Calculated properties

## Ga2VO4 (P4122), temperature: 300, grain: 50
Boltzmann equation in PET-OMat, on a structure that the potential relaxed and DFT didn't results
remark: without scattering by spins
mean lattice thermal conductivity at 300 K by the Boltzmann equation in a learned potential: 17.89 W/(m K)
lattice thermal conductivity in its best direction at 300 K by the Boltzmann equation in a learned potential: 18.52 W/(m K)
lattice thermal conductivity in its worst direction at 300 K by the Boltzmann equation in a learned potential: 17.57 W/(m K)
ratio of the best direction's lattice thermal conductivity to the worst's at 300 K by the Boltzmann equation in a learned potential: 1.05
mean lattice thermal conductivity with one isotope of each element at 300 K by the Boltzmann equation in a learned potential: 18.02 W/(m K)
lattice thermal conductivity along a at 300 K by the Boltzmann equation in a learned potential: 17.57 W/(m K)

## cubic antiperovskite Ca3PN
G0W0@r2SCAN results
electrons' onset of fast impact ionisation by G0W0: 6.48 eV
theoretical band gap by G0W0, as the ionisation rates use it: 2.06 eV
holes' onset of fast impact ionisation by G0W0: 9.1 eV
lifetime of electrons 15 eV above the conduction bottom by G0W0: 0.37 fs

## (110) Ga2SiTe surface (I-42d)
r2SCAN+rVV10 results
ionization potential: 4.97 eV

## SmAl3Br12 (P3121)
r2SCAN+rVV10 results
density: 3.57 g/cm³
energy above competing phases: 12 meV/atom